Q: What does rev-vdW-DF2 give for MoI* on the Mo/N-terminated β-Mo2N(001) surface (remark: this method missed its lab check)?
A: The formation energy (against Mo(s), HI(g) and H2(g)) is -0.52 eV.

Q: What does DFT-r2SCAN give for an O atom (bonded to 1 In, 2 Ga and 1 Zn; 3.53 Å from the defect) at interstitial H (charge +1; as a hydroxyl; nearest metals In at 2.5 Å, In at 2.7 Å, Ga at 2.7 Å, Ga at 2.9 Å and In at 3.1 Å) in amorphous-phase InGaZnO4 (remark: not checked against measurements; a learned potential made the glass; without the cell's charged background, about 0.2 eV higher per unit of positive charge; with the core hole its sign may differ)?
A: The initial-state O 1s binding-energy shift (relative to its element's mean in the defect-free film) is 0.47 eV and the initial-state O 1s binding-energy shift (relative to the same atom without the defect) is -0.07 eV.

Q: What does r2SCAN on HSE06 geometries give for Fe_i–H_i in c-silicon (charge +2, spin 3/2, about Cs symmetry, nucleus: H with 2 Si at 1.59 to 1.60 Å, part of the defect, 3.39 Å from the atom with the most spin)?
A: The isotropic ¹H hyperfine coupling a is 0.44 MHz, the axial ¹H hyperfine coupling b (A∥ = a + 2b) is 1.48 MHz and the net spin on the atom (in its Voronoi cell) is 0.002 electrons.

Task: estimate the DFT-HSE06 result for Se_C in 3C-silicon carbide in F-43m (q = +2).
Answer: on-site force constant of Se (in any direction) 22.6 eV/Å²

Task: estimate the r2SCAN ΔSCF result for a Ga atom (neighbours O at 1.80, 1.86, 1.87 and 1.87 Å; nearest metal Ga at 2.99 Å; 2.43 Å from the defect) at interstitial H (charge +1; as a hydroxyl; nearest metals Ga at 2.4 Å, Ga at 2.4 Å, Ga at 2.7 Å, Ga at 2.7 Å and Ga at 2.7 Å) in amorphous-phase Ga2O3 (remark: not checked against measurements; a learned potential made the glass; without the cell's charged background, about 0.2 eV higher per unit of positive charge).
Answer: core-level Ga 2p binding-energy shift (relative to its element's mean in the defect-free film) 0.20 eV

Q: What does DFT (LDA) give for a cell of 16 MgO formula units in the NaCl structure with 1 Be substituting for Mg (pseudomorphic (001) layer, equibiaxial strain 0%, crystal symmetry R3m, pseudocubic axis convention a ≤ b) (remark: not checked against measurements; includes local shifts around the defects)?
A: The mean polar displacement of Mg along a is 0.016 Å, the mean polar displacement of Mg along b is 0.016 Å, the mean polar displacement of Mg along c is 0.016 Å and the ionic polarization from formal charges is 10.5 μC/cm².

Task: estimate the DFT-HSE06 result for Sc on Si's site in α-quartz SiO2 in P3221 (charge 0, spin 1/2, about C1 symmetry, nucleus: Si with 4 O at 1.60 to 1.63 Å, 3.47 Å from the atom with the most spin) (remark: HSE06, which gave the structure, may spread the hole too far; the isotropic part lacks core polarization).
Answer: principal ²⁹Si hyperfine value (smallest in size) 2.21 MHz, principal ²⁹Si hyperfine value (middle in size) 3.44 MHz and principal ²⁹Si hyperfine value (largest in size) 3.58 MHz

Task: estimate the BEEF-vdW on rescaled rev-vdW-DF2 geometries result for atomic Cl on the Ni/Si-terminated NiSi(010) surface (axes b < a < c, 1.7 Cl atoms/nm², most stable site) (remark: the same calculation in rev-vdW-DF2 missed its lab check on pure metals).
Answer: adsorption energy (Cl taken from gaseous HCl minus ½ H2, negative if exothermic) -1.25 eV

Q: What does HSE06 on r2SCAN+rVV10 geometries give for wurtzite AlN doped with 8.33% Nd on the cation sites (zero external stress, single Al44Nd4N48 SQS cell, lowest-lying free (unconstrained) switching path found, 48-f.u. cell) (remark: 4f levels left out)?
A: The computed band gap (at the transition state) is 4.33 eV.

Q: What does r2SCAN + Boltzmann transport with a constant mean free path give for hexagonal NaTl (sodium thallide) in P6_3/mmc (r2SCAN-relaxed structure) (remark: not checked against measurements)?
A: The transverse orbital magnetoresistance Δρ/ρ (averaged over three axes, with field times mean free path at 100 T nm) is 3.3 %, the transverse orbital magnetoresistance Δρ/ρ (averaged over three axes, with field times mean free path at 1000 T nm) is 97 %, the longitudinal orbital magnetoresistance Δρ/ρ (averaged over three axes, with field times mean free path at 100 T nm) is 0.69 % and the longitudinal orbital magnetoresistance Δρ/ρ (averaged over three axes, with field times mean free path at 1000 T nm) is 7.3 %.

Q: What does rev-vdW-DF2 give for loss of a C atom from CCHCHCC* to the Mo(111) surface, leaving CHCHCC* + C* (remark: this method missed its lab check; a much lower path may exist)?
A: The activation barrier from the adsorbed reactant is 1.24 eV.

Q: What does r2SCAN+rVV10 give for aluminum and tantalum co-doped ZrO2, monoclinic P21/c polymorph, 3.12% and 3.12% of cation sites respectively (cell and ions relaxed to zero stress, single Zr30AlTaO64 SQS cell) (remark: not checked against measurements)?
A: The shortest edge of the pseudocubic cell is 5.115 Å, the middle edge of the pseudocubic cell is 5.199 Å and the longest edge of the pseudocubic cell is 5.296 Å.

Task: estimate the r2SCAN+rVV10 result for a Ru atom (in C10H9Ru; bonded to 8 C, and to 2 Al and 2 Ru of the surface) of reacted RuCp2 (split into C10H9Ru (on Al and Ru) and H (on Ru)) on clean RuAl(110) (surface coverage 1.00 nm⁻²) (remark: other products may be lower).
Answer: shortest bond length Ru-C 2.09 Å, longest bond length Ru-C 2.35 Å, shortest bond length Ru-Al (to the surface) 2.62 Å, longest bond length Ru-Al (to the surface) 2.89 Å, shortest bond length Ru-Ru (to the surface) 2.99 Å and longest bond length Ru-Ru (to the surface) 3.03 Å

Task: estimate the transition-state theory on r2SCAN+rVV10 result for the etch step (*N)2(*NH)Si(OH) + HCl(g) → (*N)(*NH)SiCl(OH) + *NH (HCl breaking the Si-N back bond (to *N)) on β-Si3N4(0001) with 6.0 OH and 6.0 NH per nm² (1.50 nm² cell) (remark: this method missed its lab check on barriers; the surface is metastable, as it has a lower form).
Answer: log10 of the rate of crossing the barrier in s⁻¹ (from the gas at 1 Torr, per free site, 25 °C) -42.2, log10 of the rate of crossing the barrier in s⁻¹ (from the gas at 1 Torr, per free site, 250 °C) -23.1, log10 of the rate of crossing the barrier in s⁻¹ (from the gas at 1 Torr, per free site, 600 °C) -12.8, log10 of the rate constant of crossing the barrier in s⁻¹ (from the adsorbed state, 25 °C) -37.9, log10 of the rate constant of crossing the barrier in s⁻¹ (from the adsorbed state, 250 °C) -16.4 and log10 of the rate constant of crossing the barrier in s⁻¹ (from the adsorbed state, 600 °C) -5.0

Q: What does HSE06 ΔSCF on r2SCAN+rVV10 geometries give for an Al atom (bonded to 3 C, and to O of the surface) of intact adsorbed AlEt3 on a-HfO2 functionalized with OH at 6.7 groups/nm² (surface coverage 0.84 nm⁻²) (remark: not checked against measurements; one small patch, and a learned potential made the glass)?
A: The core-level Al 2p3/2 binding-energy shift (relative to Al bonded to 3 C in gaseous AlEt3) is -2.70 eV.

Q: What does DFT-HSE06 give for H_i in theta-aluminum oxide (charge 0, spin 1/2, about Cs symmetry, nucleus: O with 4 Al at 1.82 to 2.00 Å, 2.25 Å from the atom with the most spin, mean of 2 alike) (remark: this charge is never the stable one)?
A: The principal ¹⁷O hyperfine value (smallest in size) is -17.6 MHz, the principal ¹⁷O hyperfine value (middle in size) is -17.7 MHz, the principal ¹⁷O hyperfine value (largest in size) is -32.5 MHz and the core-polarization part of the isotropic ¹⁷O hyperfine coupling is 3.42 MHz.